Calculated properties

formula, system, functional, smallest-magnitude principal value of the ¹³C hyperfine tensor [MHz], middle principal component of the carbon-13 HFC tensor (ordered by magnitude) [MHz], ¹³C hyperfine principal value A_zz (largest in magnitude) [MHz], part of the ¹³C hyperfine constant a_iso due to core-electron spin polarization [MHz]
4H-carborundum, "silicon-site scandium, 4H polytype, charge 0, spin 1/2, on the quasi-cubic site of Si, about Cs symmetry, nucleus: C with 4 Si at 1.87 to 1.90 Å, 2.82 Å from the atom with the most spin, mean of 2 alike", DFT-HSE06, 4.08, 4.23, 27.4, -8.48
diamond (carbon), "substitutional gallium impurity, charge 0, spin 1/2, about C3v symmetry, nucleus: C with 3 C at 1.50 to 1.52 Å and 1 Ga at 1.78 Å, 2.92 Å from the atom with the most spin, mean of 3 alike", DFT-HSE06, -2.61, -2.84, 11.9, -5.18